First-principles data

Compound & Symmetry & Method & Result \\
\hline
Pb₂Rb₃S₆U & C2/m & r2SCAN+rVV10 & net magnetic moment μ 0.1 μB per atom \\
CrNiRh₂ & I4/mmm & r2SCAN meta-GGA & real part of the dielectric function at 633 nm -14; imaginary part of the dielectric constant at a wavelength of 633 nm 25 \\
C₆H₁₄Cl₆N₂Pt & R3̄m & HSE06 hybrid DFT & computed Eg (direct) 3.36 eV; computed electronic band gap Eg with SOC included 3.27 eV; computed smallest same-k valence-to-conduction gap with SOC 3.27 eV \\
BiCr₂NaO₈ & I4̄m2 & r2SCAN meta-GGA & abs(CQ) for Bi 49.3 MHz; highest nuclear quadrupole resonance frequency of bismuth 8.21 MHz \\